First-principles data

the zirconium sulfide Zr₃S (space group #86) was studied in r2SCAN, where its net spin moment equals 0.0 μ_B/atom. Within r2SCAN, the lutetium ruthenium boride LuRuB₂ (space group #62) is found to have a theoretical band-gap energy of 0.0 eV. As measured, it has a band gap of 0 eV (orthorhombic LuRuB2 type, a metal, no gap). titanium aluminum carbide 312 (101̄0) (space group #194) was studied in LDA, where its workfunction equals 4.2 eV. the sodium lanthanum tantalum oxide NaLa₂TaO₆ (space group #14) was studied in r2SCAN, where its elongation of the Wulff polyhedron equals 1.113, its degree of flatness of the equilibrium particle shape equals 1.04, its area fraction of the dominant facet family in the Wulff shape equals 22 %, its surface energy weighted by Wulff facet area fractions equals 1.04 J m⁻², its E_form (5 nm NP) equals -3.236 eV per atom and its degree of sphericity of the equilibrium crystal habit equals 0.94. Within r²SCAN+rVV10, HfTeO₅ (space group #15) is found to have a cell volume per atom of 12 Å^3/atom. Within r²SCAN+rVV10, the (110) face of scandium mercury sulfide Sc₃HgS (space group #62) is found to have a surface energy per unit area of 1.4 J m⁻². the scandium gold nitride Sc₃AuN (space group #74) was studied in r2SCAN, where its shear elastic modulus equals 62 GPa and its modulus of elasticity in tension equals 159 GPa. Within r2SCAN, Pr₄Mg₃Rh₂ intermetallic (space group #10) is found to have a cell volume per atom of 27 Å^3/atom. Within r2SCAN, ZrCo₄Ga₃ intermetallic (space group #123) is found to have a mass density of 8.66 g/cm3, a decomposition energy (negative if stable) of 29 meV/atom, a cohesion energy of 4.43 eV per atom and a D(EF) of 0.29 per eV per atom. TmAuGa₂ intermetallic (space group #63) was studied in r2SCAN, where its mass density equals 11.31 g/cm3, its decomposition energy (negative if stable) equals -3 meV/atom and its D(EF) equals 0.33 per eV per atom. Within r2SCAN, the (211) surface of Ba4Al2Te2S5 (space group P4/mbm) is found to have a surface energy per unit area of 0.6 J m⁻². Within r2SCAN, the (102) face of Ca₃YPt₄ intermetallic (space group #139) is found to have a workfunction of 3.3 eV.